First-principles data

With DFT (r2SCAN), we obtain for double perovskite OsLa₂NaO₆ a magnitude of ms(Os) with SOC of 1.32 μ_B. Calculations on TlCeSe₂ (thallium cerium selenide) (R3̄m) with r2SCAN+rVV10 yield a magnitude of ms(Ce) with SOC of 1.00 μ_B. Calculations on CuCoPu₂O₈ (copper cobalt plutonium oxide) (Cmmm) with r2SCAN+U yield a magnitude of ms(Cu) with SOC of 0.60 μ_B, a magnitude of ms(Co) with SOC of 2.51 μ_B and a magnitude of ms(Pu) with SOC of 1.80 μ_B. Calculations on Ni₂Pd₄Pt₃ intermetallic (C2/m) with DFT (r2SCAN) yield a magnitude of ms(Ni) with SOC of 1.13 μ_B, a magnitude of ms(Pd) with SOC of 0.22 μ_B, a magnitude of ms(Pt) with SOC of 0.30 μ_B and a spin contribution to the total magnetic moment with SOC of 3.80 μB per formula unit.